With rMS-RPBEl, we obtain for a (11-20) slab of TaHfSi2C4 in P3m1 (film thickness 6.5 Å) (remark: doubtful: it includes the strain energy of another functional's geometry) a surface energy of 1.61 J/m².
Calculations on a (010) slab of AuScBaSe3 in P21/m (film thickness 8.1 Å) with r2SCAN+SOC (remark: doubtful: it includes the strain energy of another functional's geometry) yield a surface energy of 0.47 J/m².
With HSE06, we obtain for a (100) slab of AlCu2BS4 in I-4 (film thickness 5.1 Å) (remark: doubtful: the cells may differ in a second way, such as a distortion that only some of them made, so their differences needn't come from the stated change) a surface energy of 0.75 J/m².
Calculations on a (100) slab of GaZn3Cu in Cmcm (film thickness 8.6 Å) with r2SCAN+D3(BJ)-ATM (remark: doubtful: it includes the strain energy of another functional's geometry) yield a surface energy of 1.11 J/m².
With PET-OMat-S (machine-learned potential), we obtain for a (11-20) slab of GaZnAu4Sc2 in R-3m (film thickness 9.2 Å) a surface energy of 0.93 J/m².
With r2SCAN+rVV10, we obtain for a (0001) slab of Ga2Mn2Si in P-3m1 (film thickness 10.0 Å) a surface energy of 1.78 J/m².
Calculations on a (100) slab of Pd6Ca2Sb in C2/m (film thickness 19.0 Å) with r2SCAN+rVV10 yield a surface energy of 1.40 J/m².
Calculations on a (100) slab of Fr2PoCl4Br2 in I4/mmm (film thickness 7.7 Å) with HSE06 yield a surface energy of 0.07 J/m².
With r2SCAN, we obtain for a (010) slab of Au3O4 in P21/c (film thickness 13.6 Å) a surface energy of 0.91 J/m².
With mBEEF, we obtain for a (100) slab of MoTaO4 in I41md (film thickness 6.9 Å) (remark: doubtful: it includes the strain energy of another functional's geometry) a surface energy of 1.05 J/m².
Calculations on a (010) slab of NiCoAs in Pnma (film thickness 7.0 Å) with r2SCAN yield a surface energy of 1.72 J/m².
Calculations on a (100) slab of PtK2As2 in Cmcm (film thickness 12.6 Å) with r2SCAN yield a surface energy of 0.32 J/m².